formula	symmetry	system	method	remark	result
TaAsBr	P-3m1	-	r2SCAN+rVV10	-	average DOS within approximately ±0.4 eV of the Fermi level 0.436 states/eV per atom
cubic bismuth ruthenium aluminum oxide Bi$_{2}$RuAlO$_{6}$	Fm$\bar{3}$m	-	PW91	doubtful	max. atomic spin moment m$_{s}$ 0.457 μ_B
monoclinic ordered Zr$_{0.5}$Ti$_{0.5}$O$_{2}$	P2$_{1}$/m	at 10 GPa	PET-OMat-S (machine-learned potential)	-	volume 10.5 Å³/atom
orthorhombic Ti-Co-Ni-Al compound TiCoNi$_{2}$Al$_{2}$	Amm2	-	EAM (force field)	doubtful: it relaxed to a cell whose proportions differ from the given one's by over 8%	Hill shear modulus 35.49 GPa; isotropic Young's modulus in the Voigt–Reuss–Hill (VRH) scheme 93.45 GPa; Hill-averaged Poisson ratio 0.316; polycrystalline longitudinal elastic wave velocity v$_{l}$ 4.894 km/s; polycrystalline transverse sound velocity 2.536 km/s; Debye temperature Θ$_{D}$ from the average sound velocity 351.1 K
orthorhombic PSbSnZn	Pmm2	-	PBE	-	formation energy -0.08 eV per atom
niobium molybdenum sulfide NbMoS$_{4}$	-	two-dimensional structure, uniaxial ΔL/L$_{0}$ = +3% along the in-plane direction orthogonal to a shortest lattice vector	PET-OMAD-S (machine-learned potential)	-	strain energy per atom 6.772 meV/atom; uniaxial membrane stress (negative in compression) 2.384 N/m
GeO2	Ima2	-	PBE	-	CBM effective mass 0.62 m_e
trigonal Ge$_{2}$Si	P$\bar{3}$m1	-	PBE	-	a 4.001 Å; length of lattice vector c 9.814 Å; ρ 4.230 g/cm^3; mean nearest-neighbour distance 2.442 Å
S$_{4}$Se$_{2}$Sn$_{3}$	-	two-dimensional structure, uniaxial ΔL/L$_{0}$ = +0.75% along the in-plane direction orthogonal to a shortest lattice vector	PBEsol	-	hole effective mass m$_{h}$* harmonically averaged over directions 0.392 m_e; strain energy per atom 0.367 meV/atom; uniaxial membrane stress (negative in compression) 0.498 N/m
tetragonal tungsten germanide WGe$_{2}$	I4/mmm	lattice fixed to that of WSi$_{2}$	MS2	-	average DOS within approximately ±0.2 eV of the Fermi level 0.158 states/eV per atom; mean Fermi speed 5.206 10⁵ m/s
rhombohedral zirconium tantalum carbide ZrTaC$_{2}$	R$\bar{3}$m	-	PBEsol	doubtful: it includes the strain energy of another functional's geometry	formation energy -0.82 eV per atom
monoclinic Ru-Rh-Co compound RuRhCo$_{2}$	Cm	(010) biaxial strain, ε$_{∥}$ = +2%, ε$_{⊥}$ = 0	PBE	-	net magnetic moment μ 0.85 μB/atom
monoclinic AlAsGaSb	Cm	-	r2SCAN	-	volume 26.0 Å³/atom
rhombohedral scandium yttrium lutetium oxide ScYLu$_{2}$O$_{6}$	R32	-	PET-OMat-S (machine-learned potential)	-	volume 13.7 Å³/atom
orthorhombic potassium lead iodide K$_{4}$PbI$_{6}$	Pbam	uniaxial strain ε = +3% along [001]	PBEsol	-	volume 41.2 Å³/atom
monoclinic ordered Hf$_{0.25}$Ti$_{0.75}$O$_{2}$	C2/m	-	PBEsol	-	volume 10.8 Å³/atom
orthorhombic Cd$_{3}$HgS$_{2}$Se$_{2}$	Pmm2	(100)-plane biaxial strain: -0.75%	PBEsol	-	CBM effective mass 0.04 m_e
orthorhombic barium strontium zirconium oxide BaSrZr$_{2}$O$_{6}$	Imm2	(010)-plane biaxial strain: -3%	PBEsol	-	a 5.684 Å; unit cell dimension b 8.402 Å; length of lattice vector c 5.698 Å; ρ 6.143 g/cm^3; mean nearest-neighbour distance 2.151 Å; shortest Ba–X distance (X in the first shell) 2.589 Å
CrMoO6	P4/mmm	at 7.5 GPa	PBEsol	doubtful	average DOS within approximately ±0.2 eV of the Fermi level 0.452 states/eV per atom
monoclinic Cd$_{6}$S$_{2}$SeTe$_{3}$	Cm	(001)-plane biaxial strain: -1%	LDA	-	a 15.92 Å; unit cell dimension b 4.298 Å; length of lattice vector c 10.42 Å; ρ 5.803 g/cm^3; mean nearest-neighbour distance 2.588 Å; shortest S–X distance (X in the first shell) 2.496 Å
Y3ReB7	Cmcm	-2.4% biaxial strain in the (001) plane, other dimensions held	PBEsol	doubtful	average DOS within approximately ±0.4 eV of the Fermi level 0.285 states/eV per atom
tetragonal tin strontium tantalum oxide SnSrTa$_{2}$O$_{6}$	P4/mmm	-	MACE-MPA-0 (machine-learned potential)	without LO-TO splitting	highest optical phonon frequency at Γ 607 1/cm
hexagonal tungsten niobium sulfide WNbS$_{4}$	P$\bar{6}$m2	-	rev-vdW-DF2	-	average DOS within approximately ±0.2 eV of the Fermi level 0.434 states/eV per atom
CdZnS2	P3m1	-	TPSS	doubtful: it includes the strain energy of another functional's geometry	energy relative to the Pm phase 2.53 meV/atom
MnFePt2	P4/mmm	-	PBEsol	not the ground state	formation energy -0.21 eV per atom
Nb4MnC2S4	P2/m	+3% uniaxial strain along [100]	LDA	-	average DOS within approximately ±0.4 eV of the Fermi level 0.470 states/eV per atom; spin polarization ratio near the Fermi energy -14.58 %; max. atomic spin moment m$_{s}$ 1.500 μ_B
orthorhombic ordered InCl$_{0.5}$I$_{0.5}$	Amm2	+1.5% uniaxial deformation along [010], cell otherwise fixed	HSE06@PBE	-	theoretical lowest direct bandgap 1.706 eV
monoclinic indium gallium aluminum arsenide InGaAlAs$_{3}$	Cm	-	PBE0@PBE	-	theoretical E$_{gap}$ 1.62 eV
cubic tantalum molybdenum carbide Ta$_{3}$MoC$_{4}$	Pm$\bar{3}$m	-	revPBE	-	average DOS within approximately ±0.2 eV of the Fermi level 0.414 states/eV per atom
rhombohedral GeN$_{2}$Zn	R3m	-	PET-MAD-S 1.6 (machine-learned potential)	-	lowest optical-branch frequency at the BZ center (negative for an imaginary mode) 133.0 1/cm
trigonal Ba$_{2}$FN	P$\bar{3}$m1	(0001) biaxial strain, ε$_{∥}$ = +4.5%, ε$_{⊥}$ = 0	GLLB-SC	-	theoretical E$_{gap}$ 3.44 eV
cubic magnesium zinc nitride Mg$_{3}$ZnN	Pm$\bar{3}$m	-	PBE	-	ρ 3.206 g/cm^3; mean nearest-neighbour distance 2.322 Å; a 4.289 Å; mean Mg-site bond distance (CN = 2) 2.144 Å